- monoclinic Cu2SiS3: a calculation of effective masses (r2SCAN on HSE06's structure, without spin-orbit coupling) splitting between the spin-up and spin-down valence band maxima 0.00 eV, direction-averaged effective mass of electrons or holes, whichever is heavier (r2SCAN) 1.50 mₑ
- tetragonal S1 Se1 Zn2 (P-4m2): a calculation of effective masses (r2SCAN on HSE06's structure, without spin-orbit coupling) splitting between the spin-up and spin-down valence band maxima 0.00 eV
- NaInGe2O6 pyroxene: a calculation of effective masses (r2SCAN on HSE06's structure, without spin-orbit coupling) splitting between the spin-up and spin-down valence band maxima 0.00 eV
- rhombohedral Al1 O6 Sn2 Ta1 (R3): a calculation of effective masses (r2SCAN on HSE06's structure, without spin-orbit coupling) splitting between the spin-up and spin-down valence band maxima 0.00 eV
- ScAlSe3 (Ama2): a calculation of effective masses (r2SCAN on HSE06+D3's structure, without spin-orbit coupling) splitting between the spin-up and spin-down valence band maxima 0.00 eV
- trigonal As2 Cd1 Mg2 (P3m1): a calculation of effective masses (r2SCAN on HSE06's structure, without spin-orbit coupling) splitting between the spin-up and spin-down valence band maxima 0.00 eV, direction-averaged effective mass of electrons or holes, whichever is heavier (r2SCAN) 0.39 mₑ
- tetragonal Hf1 Li1 N1 O1 (P4/mmm): a calculation of effective masses (r2SCAN on HSE06's structure, without spin-orbit coupling) splitting between the spin-up and spin-down valence band maxima 0.00 eV, direction-averaged effective mass of electrons or holes, whichever is heavier (r2SCAN) 0.23 mₑ
- orthorhombic Ca1 O3 Te1 (Pnma): a calculation of effective masses (r2SCAN on HSE06's structure, without spin-orbit coupling) splitting between the spin-up and spin-down valence band maxima 0.00 eV, max(⟨me*⟩, ⟨mh*⟩) 1.53 mₑ
- rhombohedral Ba7 Hf1 O21 Sn6 (R-3m): a calculation of effective masses (r2SCAN on HSE06's structure, without spin-orbit coupling) splitting between the spin-up and spin-down valence band maxima 0.00 eV
- calcite-type CdCO3: a calculation of effective masses (r2SCAN on HSE06's structure, without spin-orbit coupling) splitting between the spin-up and spin-down valence band maxima 0.00 eV
- monoclinic Cd2 K2 O3 (P21/c): a calculation of effective masses (r2SCAN on HSE06's structure, without spin-orbit coupling) splitting between the spin-up and spin-down valence band maxima 0.00 eV, direction-averaged effective mass of electrons or holes, whichever is heavier (r2SCAN) 1.63 mₑ
- orthorhombic S2 Se2 Sn1 Sr3 (Fmm2): a calculation of effective masses (r2SCAN on HSE06's structure, without spin-orbit coupling) splitting between the spin-up and spin-down valence band maxima 0.00 eV, direction-averaged effective mass of electrons or holes, whichever is heavier (r2SCAN) 0.27 mₑ
- monoclinic I2 Te2 Th1 (C2/m): r2SCAN+D4 splitting between the spin-up and spin-down valence band maxima 0.00 eV
- monoclinic As5 Cu1 Ga2 Si2 (C2): a calculation of effective masses (r2SCAN on HSE06's structure, without spin-orbit coupling) splitting between the spin-up and spin-down valence band maxima 0.00 eV, direction-averaged effective mass of electrons or holes, whichever is heavier (r2SCAN) 0.30 mₑ
- orthorhombic Ga1 In1 O3 (Pna21): a calculation of effective masses (r2SCAN on HSE06's structure, without spin-orbit coupling) splitting between the spin-up and spin-down valence band maxima 0.00 eV
- orthorhombic Ga1 Se3 Y1 (Cmc21): a calculation of effective masses (r2SCAN on HSE06+D3's structure, without spin-orbit coupling) splitting between the spin-up and spin-down valence band maxima 0.00 eV